tetragonal MoB(110) slab, 6.5 Å thick film by PET-MAD-S 1.6 (machine-learned potential) => surface energy γ 2.69 J m⁻²